DFT results

With a collision-limit estimate on PBE0-D3(BJ), we obtain for the gas-phase reaction SnCl3(NSi2H6) → SnCl3 + NSi2H6 (NSi2H6: disilylamido) (remark: not checked against measurements) a log10 of the upper-bound first-order rate constant (s⁻¹) in the high-pressure limit at 200 °C of -14.3, a log10 of the upper-bound first-order rate constant (s⁻¹) in the high-pressure limit at 300 °C of -8.3 and a log10 of the upper-bound first-order rate constant (s⁻¹) in the high-pressure limit at 400 °C of -4.2.